{"formula": "gas-phase reaction between TiI4 and GeH2 yielding the insertion product Ti(GeH2I)I3", "xc": "CCSD(T)//ωB97X-D3(BJ)", "remark": "the same calculation in ωB97M-V missed its lab check on activation energies; its basis overbinds saddles with such heavy atoms, so the barrier is probably too low", "enthalpy change at 298 K from the separated reactants to the singlet activated complex of step 2 of 2 [kJ mol⁻¹]": -113.6}
{"formula": "vapor-phase ligand metathesis of Co(CH2CHCH2)(CO)3 with TiCl4 giving CoCl(CO)3 and Ti(CH2CHCH2)Cl3", "xc": "PBE0-D3(BJ)//ωB97X-D3(BJ)", "remark": "not checked against measurements", "enthalpy change at 298 K from the separated reactants to the singlet activated complex of step 1 of 2 [kJ mol⁻¹]": 77.8}
{"formula": "vapor-phase ligand metathesis of RuHF4 with AlH3 giving RuH2F3 and AlH2F", "xc": "PW6B95-D3(BJ)//ωB97X-D3(BJ) (ωB97X-V for some structures)", "remark": "not checked against measurements; the saddle lies below the separated products; part of the path wasn't followed, so the barrier may be higher", "transition-state enthalpy at 298 K (relative to the separated reactants, quartet path) [kJ/mol]": -141.5}
{"formula": "the gas-phase ligand exchange NbH3Cp2 + Al(CH3)3 → NbH3(CH3)Cp + Al(CH3)2Cp", "xc": "r²SCAN-D4//ωB97X-D3(BJ)", "remark": "not checked against measurements; one step's saddle wasn't found in DFT", "enthalpy change at 298 K from the separated reactants to the singlet activated complex of step 1 of 2 [kJ mol⁻¹]": 134.4}
{"formula": "vapor-phase ligand metathesis of Ti(CH3)Cl3 with AlH(CH3)2 giving TiHCl3 and Al(CH3)3", "xc": "ωB97M-V//ωB97X-D3(BJ)", "remark": "not checked against measurements", "enthalpy change at 298 K from the separated reactants to the singlet activated complex of step 1 of 2 [kJ mol⁻¹]": -5.7}
{"formula": "vapor-phase ligand metathesis of Pt(CH2CHCH2)2 with BH3 giving PtH(CH2CHCH2) and BH2CH2CHCH2", "xc": "ωB97M-V//ωB97X-D3(BJ)", "remark": "not checked against measurements", "enthalpy change at 298 K from the separated reactants to the singlet activated complex of step 1 of 2 [kJ mol⁻¹]": 8.0}
{"formula": "gas-phase reaction SiHCl(NH2)2 + NH3 → SiH(NH2)3 + HCl", "xc": "ωB97M-V//ωB97X-D3(BJ)", "remark": "this method missed its lab check on activation energies", "enthalpy change at 298 K from the separated reactants to the singlet activated complex of step 1 of 2 [kJ mol⁻¹]": 18.5}
{"formula": "gas-phase protolysis MoCp2Cl2 + N2H4 → Mo(NH2NH)CpCl2 + CpH", "xc": "ωB97M-V//ωB97X-D3(BJ)", "remark": "this method missed its lab check on activation energies; a far lower saddle may exist", "H(TS) − H(separated reactants) at 298 K for triplet step 2 of 2 [kJ mol⁻¹]": 83.3}
{"formula": "vapor-phase ligand metathesis of SiH(CH3)3 with SiCl(CH3)3 giving SiHCl(CH3)2 and Si(CH3)4", "xc": "PBE0-D3(BJ)//ωB97X-D3(BJ)", "remark": "not checked against measurements", "enthalpy change at 298 K from the separated reactants to the singlet activated complex of step 2 of 2 [kJ mol⁻¹]": 205.7}
{"formula": "gas-phase ligand exchange TaH3Cp2 + Zn(C2H5)2 → TaH2(C2H5)Cp2 + ZnH(C2H5)", "xc": "r²SCAN-D4//ωB97X-D3(BJ)", "remark": "not checked against measurements; part of the path wasn't followed, so the barrier may be higher", "enthalpy of the singlet transition state relative to the separated reactants at 298 K [kJ mol⁻¹]": 75.9}
{"formula": "the gas-phase oxidative addition TaHCp2 + GeH4 → TaH2(GeH3)Cp2", "xc": "r²SCAN-D4//ωB97X-D3(BJ)", "remark": "the same calculation in ωB97M-V missed its lab check on activation energies; DFT didn't confirm the whole path; strong spin-orbit coupling is left out", "H(TS) − H(separated reactants) at 298 K for triplet step 1 of 2 [kJ mol⁻¹]": 83.3}
{"formula": "vapor-phase ligand metathesis of IrCl(CO)3 with SiH(CH3)3 giving IrH(CO)3 and SiCl(CH3)3", "xc": "PBE0-D3(BJ)//ωB97X-D3(BJ)", "remark": "not checked against measurements", "enthalpy change at 298 K from the separated reactants to the singlet activated complex of step 2 of 2 [kJ mol⁻¹]": 24.2}